First-principles data

KAcSeTe (space group R3m) / r2SCAN / length of lattice vector a: 4.705 angstrom / c-axis lattice parameter: 23.83 angstrom
Sc4CNSe2 (space group P2/m), vanadium replacing scandium (next to 2 C and 1 N), 1 in 16 / r2SCAN / length of lattice vector a: 5.987 angstrom / lattice parameter b: 3.454 angstrom / c-axis lattice parameter: 6.373 angstrom / ⟨d_NN⟩ (dopant site, 3-fold coordination): 2.276 angstrom / atomic volume change ΔΩ/Ω_0: -1.087 %
Ag2AlAsS4 (space group P1) / PBEsol / length of lattice vector a: 5.026 angstrom / lattice parameter b: 5.966 angstrom / c-axis lattice parameter: 6.432 angstrom
ordered PtS1.6Se0.4 (space group P-3m1) / r²SCAN+D3(BJ) / length of lattice vector a: 3.582 angstrom / c-axis lattice parameter: 25.71 angstrom